Simulation summary

compound  symmetry  functional  remark  shortest distance from Co to its first shell of neighbours [Å]  longest distance from Co to its first shell of neighbours [Å]
FeCoNi2B4  Pm  r2SCAN  -  2.101  2.122
Zr2CoSi2  C2/m  r2SCAN  -  2.256  2.402
C16Co3CrNO14  P2_1/m, no. 11  r²SCAN+rVV10  -  1.755  1.892
Mn13Co2  C2/m  PBEsol  doubtful  2.419  2.457
Co2NiCu  P2_1/m, no. 11  PBEsol  -  2.415  2.513
Ca2Co2N3  C2/m, no. 12  PBEsol  -  1.852  1.911
Fe2CoMn3  P2/m  PBEsol  -  2.423  2.446
Co2NiCu3Sn2  Pm, no. 6  PBEsol  -  2.520  2.831
Y2Co2CIn2  C2/m, no. 12  r2SCAN  -  1.755  1.755